DFT results

According to PBEsol ΔSCF on r2SCAN+rVV10 geometries, a surface Ta atom (bonded to 10 Ta, and to Cl of the adsorbate; level with the adsorbate-free surface's top heavy atom; one of 5 alike) beside the adsorbed product of the step SiH2Cl* → SiH2* + Cl* (earlier: SiH2Cl2 dissociates at its bond to Cl) on bare Ta(110) (coverage 0.81 per nm²) (remark: its lab check passed, but had no case like this; the product may have lower forms) has a Ta 4f7/2 binding energy (referenced to the Fermi level, calibrated to one measured line) of 22.07 eV and a binding energy offset of the tantalum 4f7/2 photoemission peak from the substrate's own peak of 0.50 eV.
According to RPBE ΔSCF on r2SCAN+rVV10 geometries, a surface Ta atom (bonded to H and 5 N; 0.5 Å below the adsorbate-free surface's top heavy atom) beside reacted HI (split into I (on Ta) and H (on Ta)) on distorted form of the adsorbate-free c-TaN(100) surface (surface coverage 0.65 nm⁻²) (remark: its lab check passed, but had no case like this; the thin slab distorts; the surface is metastable, as it has a lower form; the slab is probably too thin, so it may be 0.4 eV off; its calibration, in a metal, may not carry over; other products may be lower) has a Ta 4f7/2 binding energy (referenced to the Fermi level, calibrated to one measured line) of 23.66 eV.